Computed values

polar orthorhombic ZrO2 (space group 29) with cation-site Pr at 6.25% and compensating O vacancies on 1.56% of the O sublattice, relaxed lattice parameters and positions (zero stress), one Zr30Pr2O63 SQS, no configurational averaging; r2SCAN+rVV10; average dynamical charge of Pr, Born (transverse) 4.20 e; average dynamical charge of Zr, Born (transverse) 5.35 e; average dynamical charge of O, Born (transverse) -2.68 e